Calculated properties

V2Ru4ZnSi [P4/nmm], +4.5% biaxial strain in the (100) plane
functional: SG4
electronic density of states near the Fermi level (within about 0.4 eV): 0.425 states/eV per atom

Ni12Pt3Co [#123]
functional: EAM (force field)
G_VRH: 72.28 GPa
VRH-averaged elastic modulus E: 193.8 GPa
elastic stiffness constant C11: 257.7 GPa
elastic stiffness constant C12: 176.1 GPa
elastic stiffness constant C13: 175.6 GPa
elastic stiffness constant C33: 251.3 GPa

VPd7 [Fm-3m]
functional: PBEsol
B0: 200 GPa

SrLa2SnO6 [R3], +1% biaxial strain in the (0001) plane
functional: HSE06
theoretical band gap Eg: 5.03 eV

In2ScSiTe2 [#15], pressurized to 1 GPa
functional: CHGNet 0.3.0 (machine-learned potential)
volume per atom: 25.9 Å³ per atom

SnIn4Se8 [#160]
functional: PBEsol
electronic density of states near the Fermi level (within about 0.4 eV): 0.385 states/eV per atom

W2NbS5Te [#8], (010)-plane biaxial strain: -0.5%
functional: GFN1-xTB (tight binding)
electronic density of states near the Fermi level (within about 0.2 eV): 0.734 states/eV per atom
strain energy: 0.370 meV per atom
average in-plane stress (tensile positive): -0.616 GPa

MoNbSe4 [#51]
functional: GFN1-xTB (tight binding)
electronic density of states near the Fermi level (within about 0.4 eV): 0.625 states/eV per atom
highest zone-center phonon frequency of the computed cell: 273.7 cm^-1
total-energy difference E − E(ordered Pmmn): -3.584 meV per atom

Fe4Mn [#12], (001)-plane biaxial strain: +1.2%
functional: PBEsol
lattice parameter along the a axis: 11.70 angstrom
b lattice parameter: 4.009 angstrom
lattice parameter c: 2.393 angstrom
density ρ: 8.325 g/cm3
average distance from each atom to its closest neighbor: 2.393 angstrom
shortest bond length from Fe to its first coordination sphere: 2.393 angstrom

AgKO2 [#47], (001)-plane biaxial strain: -2%
functional: SCAN
hole conductivity effective mass (directional harmonic mean): 1.676 m_0
strain energy: 6.057 meV per atom
average in-plane stress (tensile positive): -2.877 GPa

Ni2Te3 [#148]
functional: LDA
electronic density of states near the Fermi level (within about 0.2 eV): 0.559 states/eV per atom

ZnPd3 [#65], fixed Pd3Au cell
functional: PBEsol
electronic density of states near the Fermi level (within about 0.2 eV): 0.917 states/eV per atom
average Fermi velocity: 3.712 10⁵ m/s
G_VRH: 44.40 GPa
VRH-averaged elastic modulus E: 119.6 GPa
Poisson's ratio νH in the Hill approximation: 0.346
polycrystalline longitudinal sound velocity: 4.233 km/s

Si13C [I-4m2]
functional: PET-OMat-S (machine-learned potential)
elastic stiffness constant C44: 77.50 GPa
Poisson's ratio νH in the Hill approximation: 0.225
HV (empirical estimate): 9.622 GPa
polycrystalline longitudinal sound velocity: 8.679 km/s
isotropic aggregate VS: 5.170 km/s
Debye temperature from elastic constants: 641.2 K

PbBa2S3 [#164], P-3m1 ordered phase, 17% dissimilar pairs
functional: HSE06
relative energy taking the P-3m1 atomic ordering with 33% unlike-species pairs as zero: 0.254 meV per atom

Sr4SnS5 [I4/m]
functional: PET-MAD-S 1.6 (machine-learned potential)
G_VRH: 33.69 GPa
VRH-averaged elastic modulus E: 83.59 GPa
elastic stiffness constant C11: 112.3 GPa
elastic stiffness constant C12: 28.59 GPa
elastic stiffness constant C13: 19.46 GPa
elastic stiffness constant C33: 124.0 GPa

TiS3 [P21/m], +1.5% shear strain between [010] and [001]
functional: LDA
strain energy: 0.345 meV per atom
τ: 0.419 GPa